DFT results

Q: What does r2SCAN+rVV10 give for Li2MoO4 (Pmn21)?
A: The lowest zone-centre optical mode frequency is 99 cm-1, the highest Γ-point phonon frequency including LO–TO splitting is 949 cm-1 and the mean polar phonon frequency is 472 cm-1.

Task: estimate the r2SCAN+rVV10 result for ZnIr2S4 (Fd-3m).
Answer: lowest zone-centre optical mode frequency 110 cm-1 and highest vibrational frequency 410 cm-1

Task: estimate the r2SCAN+rVV10 result for BaF2 (P-3m1).
Answer: lowest zone-centre optical mode frequency 107 cm-1, highest Γ-point phonon frequency including LO–TO splitting 372 cm-1 and smallest principal static dielectric constant 8.53

Task: estimate the r2SCAN+rVV10 result for Sn2SeBr2 (C2/m, #12).
Answer: lowest zone-centre optical mode frequency -10 cm-1 and highest Γ-point phonon frequency including LO–TO splitting 197 cm-1

Task: estimate the r2SCAN+rVV10 result for NaSnCl3 (R3c).
Answer: lowest zone-centre optical mode frequency 48 cm-1, highest Γ-point phonon frequency including LO–TO splitting 260 cm-1 and mean polar phonon frequency 102 cm-1

Task: estimate the r2SCAN+rVV10 result for Ga2PdSe4 (I4/m, #87).
Answer: lowest zone-centre optical mode frequency 84 cm-1, highest Γ-point phonon frequency including LO–TO splitting 290 cm-1 and Pekar factor 1/ε_∞ − 1/ε_0 0.0239

Task: estimate the r2SCAN+rVV10 result for beryllium fluoride (P1, #1).
Answer: lowest zone-centre optical mode frequency 34 cm-1 and highest Γ-point phonon frequency including LO–TO splitting 984 cm-1

Task: estimate the r2SCAN+rVV10 result for BiAsSe3 (R3m, #160).
Answer: lowest zone-centre optical mode frequency 31 cm-1, highest Γ-point phonon frequency including LO–TO splitting 221 cm-1 and mean polar phonon frequency 33 cm-1

Q: What does r2SCAN+rVV10 give for Li7F (R-3m, #166)?
A: The lowest zone-centre optical mode frequency is 18 cm-1 and the frequency of the highest optical mode at q = 0 neglecting LO–TO splitting is 527 cm-1.

Q: What does r²SCAN give for Ni2NbScP16 (P312, #149)?
A: The lowest zone-centre optical mode frequency is 140 cm-1 and the frequency of the highest optical mode at q = 0 neglecting LO–TO splitting is 447 cm-1.

Q: What does r2SCAN+rVV10 give for Zn2Li3NaCl8 (R-3m, #166)?
A: The lowest zone-centre optical mode frequency is 76 cm-1, the highest Γ-point phonon frequency including LO–TO splitting is 363 cm-1 and the mean polar phonon frequency is 157 cm-1.

Q: What does r2SCAN+rVV10 give for RbGeBr3 (R3c)?
A: The lowest zone-centre optical mode frequency is -19 cm-1 and the highest Γ-point phonon frequency including LO–TO splitting is 204 cm-1.

Task: estimate the r2SCAN+rVV10 result for Rb2TeI2Cl4 (C2/m, #12).
Answer: lowest zone-centre optical mode frequency 32 cm-1 and highest Γ-point phonon frequency including LO–TO splitting 278 cm-1

Q: What does r2SCAN+rVV10 give for NaPF6 (P6322)?
A: The lowest zone-centre optical mode frequency is -21 cm-1 and the highest Γ-point phonon frequency including LO–TO splitting is 910 cm-1.

Task: estimate the r2SCAN+rVV10 result for Sn3S2Br2 (C2/m, #12).
Answer: lowest zone-centre optical mode frequency 40 cm-1, highest Γ-point phonon frequency including LO–TO splitting 278 cm-1 and mean polar phonon frequency 63 cm-1

Q: What does r2SCAN+D4 give for smirnite (Bi2O5Te)?
A: The lowest zone-centre optical mode frequency is 31 cm-1, the highest Γ-point phonon frequency including LO–TO splitting is 769 cm-1 and the smallest principal static dielectric constant is 16.62.